Q: What does Boltzmann equation in r2SCAN, with Te's mass set to 32.1 give for Zn3TeS2 [Cc] (temperature: 300, mass of: Te, mass: 32.1)?
A: The share of the lattice thermal conductivity that is tunnelling between modes at 300 K by the Boltzmann equation in r2SCAN, with one element's mass changed is 1.67 %, the share of the heat-carrying phonons' scattering that is by four-phonon collisions at 300 K by the Boltzmann equation in r2SCAN, with one element's mass changed is 16.3 %, the free path beyond which half of the heat is carried at 300 K by the Boltzmann equation in r2SCAN, with one element's mass changed is 254.4 nm, the lattice thermal conductivity along a at 300 K by the Boltzmann equation in r2SCAN, with one element's mass changed is 19.89 W/(m K), the lattice thermal conductivity along b at 300 K by the Boltzmann equation in r2SCAN, with one element's mass changed is 18.15 W/(m K) and the lattice thermal conductivity along c at 300 K by the Boltzmann equation in r2SCAN, with one element's mass changed is 18.39 W/(m K).

Q: What does r2SCAN+U give for NaMn<sub>2</sub>Mo<sub>2</sub>O<sub>10</sub>H<sub>3</sub> [C2/m]?
A: The density is 3.79 g/cm³ and the energy above competing phases is -9 meV/atom.

Measurements on FeNi (tetrataenite, P4/mmm) find a density of 8.275 g/cm³ (calculated from cell).
Q: What does r²SCAN give for L10 FeNi?
A: The density is 8.52 g/cm³, the energy above competing phases is -8 meV/atom, the cohesive energy is 4.76 eV/atom and the states at Fermi level is 0.61 per eV per atom.

Task: estimate the Meep, on r2SCAN+rVV10 result for Ba3Bi5 [Fdd2].
Answer: contrast of the mask's dense lines 93.6 % and mask's difference in best focus between two pitches 13.3 nm